Simulation summary

formula  symmetry  theory  reflectance at 450 nm [%]  reflectance at 550 nm [%]  reflectance at 633 nm [%]  reflectance at 650 nm [%]
La2PdPt3As4  P-4m2, tetragonal  r²SCAN  46  44  43  43
Mo2AsP  Imm2  r²SCAN  52  51  51  50
Ca4Cu2Al3  C2/m, monoclinic  r²SCAN  53  60  65  66
B2 IrGa  -  r²SCAN  46  46  48  49
ScTeSe4  C2/m, monoclinic  r²SCAN+rVV10  41  37  35  33
Y3Ir2PdIn2Sn  Amm2, orthorhombic  r²SCAN  49  49  49  50
BaRh5Si3  Cmcm, orthorhombic  r²SCAN  54  53  55  55
MgSn2Bi  P21/m, monoclinic  r²SCAN+rVV10  71  76  75  75
Ta4Nb4Ru  I4/mmm, tetragonal  r²SCAN  56  61  58  58
Ca2Pt2In3Ga  Cm, monoclinic  r²SCAN  52  50  55  56
Sn3GeTe4  P4/mmm, tetragonal  r²SCAN+rVV10  76  73  78  78
CuAl  I41/amd  r²SCAN  64  73  79  80
La3Mg2Al  P-3m1, trigonal  r²SCAN  59  59  58  58
La5PdAg4  P4/mmm, tetragonal  r²SCAN  44  52  46  48
half-Heusler MnCoSb  F-43m  r²SCAN  45  48  46  46
Sr2Pd3AuSi4  P-4m2  r²SCAN  38  51  62  61